DFT results

compound; symmetry; system; functional; remark; result
Mg2PtSn; P63/mmc; (0001) slab, 12.6 Å slab; PBEsol; doubtful; density of states within about 0.2 eV of the Fermi level 0.298 states/eV per atom
V9Cu; Cmmm; (010) slab, 4.0 Å slab; PBEsol; -; density of states within about 0.2 eV of the Fermi level 1.529 states/eV per atom
Ca5Ag4Zn; -; (101)-oriented film, film thickness ~7 Å, {510}-oriented with respect to the parent cubic axes, Li in place of the outermost Ag; N12; -; density of states within about 0.2 eV of the Fermi level 0.832 states/eV per atom
MgHf2S4; C2/m; (001) slab, 5.5 Å slab; WC; -; density of states within about 0.2 eV of the Fermi level 0.662 states/eV per atom
SrNiCu2; R-3m; (10-10) slab, 7.1 Å slab; HSE06; -; density of states within about 0.2 eV of the Fermi level 0.401 states/eV per atom
HfVS2Se2; C2/m; 2D form, N = 2 layers; HISS; -; "density of states within about 0.2 eV of the Fermi level 0.232 states/eV per atom; spin polarisation near the Fermi level 62.50 %; largest spin moment on one atom 1.768 μB"
VNi2Zn; P4/mmm; (110) surface, 7.2 Å film; r²SCAN+rVV10; -; density of states within about 0.2 eV of the Fermi level 0.922 states/eV per atom
FeCoTe4; P2/m; -; r2SCAN; -; "density of states within about 0.2 eV of the Fermi level 0.421 states/eV per atom; spin polarisation near the Fermi level -4.20 %; largest spin moment on one atom 2.261 μB"
Sc2HfIr2; P-3m1; (11-20) slab, 4.5 Å slab; PBEsol; -; density of states within about 0.2 eV of the Fermi level 1.003 states/eV per atom
Ag3Al; C2/c; (001) slab, 7.0 Å slab; HSEsol; doubtful; density of states within about 0.2 eV of the Fermi level 0.343 states/eV per atom
MnCr2TeO8; Cmmm; (010) slab, 9.6 Å slab; MS0; not the ground state; "density of states within about 0.2 eV of the Fermi level 0.093 states/eV per atom; spin polarisation near the Fermi level 97.43 %; largest spin moment on one atom 3.087 μB"
MgRuGa; I4mm; (110) surface, 13.5 Å film; LDA; -; density of states within about 0.2 eV of the Fermi level 0.611 states/eV per atom